{"compound": "wurtzite AlN", "space_group": "P6₃mc, no. 186", "system": "pair made of lithium incorporated on the aluminum sublattice and germanium incorporated on the aluminum sublattice, charge 0, spin 1/2, about Cs symmetry, nucleus: Al with 4 N at 1.87 to 1.90 Å, 1.89 Å from the atom with the most spin", "method": "HSE06", "aluminum-27 nuclear quadrupole coupling eQV_zz/h [MHz]": 4.57, "η_EFG": 0.19, "spin density integrated over the atom's Voronoi cell [electrons]": -0.001, "site-projected net spin of s character (PAW sphere) [electrons]": -0.003, "PAW-sphere p spin population of the atom [electrons]": -0.005, "d contribution to the site's PAW-sphere spin magnetisation [electrons]": 0.004}
{"compound": "corundum (Al₂O₃)", "system": "pair made of a hydrogen interstitial defect and calcium incorporated on the aluminum sublattice, charge +2, spin 1, about C1 symmetry, nucleus: Al with 6 O at 1.80 to 2.12 Å, 5.85 Å from the atom with the most spin", "method": "HSE06", "remark": "the sign means little, as η is near 1", "aluminum-27 nuclear quadrupole coupling eQV_zz/h [MHz]": -6.23, "η_EFG": 0.93}
{"compound": "monoclinic ZrO2", "space_group": "P21/c", "system": "Al on Zr's site next to C on O's site, charge +2, spin 1/2, on the O site with 3 Zr at a mean 2.09 Å, about C1 symmetry, nucleus: Al with 4 O at 1.81 to 1.94 Å and 1 C at 1.94 Å, part of the defect, 1.94 Å from the atom with the most spin", "method": "r2SCAN on HSE06 geometries", "aluminum-27 nuclear quadrupole coupling eQV_zz/h [MHz]": -7.96, "spin density integrated over the atom's Voronoi cell [electrons]": 0.031}
{"compound": "4H-SiC", "system": "pair made of chlorine incorporated on the carbon sublattice and aluminum incorporated on the silicon sublattice, 4H polytype, charge -1, spin 1/2, on the hexagonal site of C and the quasi-cubic site of Si, about C1 symmetry, nucleus: Al with 3 C at 1.92 to 1.93 Å and 1 Cl at 2.25 Å, part of the defect, 3.8 Å from the atom with the most spin", "method": "DD-PBE0 on HSE06 geometries", "aluminum-27 nuclear quadrupole coupling eQV_zz/h [MHz]": 24.9, "spin density integrated over the atom's Voronoi cell [electrons]": 0.000}
{"compound": "zircon-type HfSiO₄", "system": "pair made of a silicon-on-hafnium antisite defect and aluminum incorporated on the silicon sublattice, charge 0, spin 1/2, about C1 symmetry, nucleus: Al with 4 O at 1.73 to 1.87 Å, part of the defect, 1.87 Å from the atom with the most spin", "method": "HSE06", "remark": "a lower, rearranged state exists; the sign means little, as η is near 1", "aluminum-27 nuclear quadrupole coupling eQV_zz/h [MHz]": 7.84, "η_EFG": 0.90}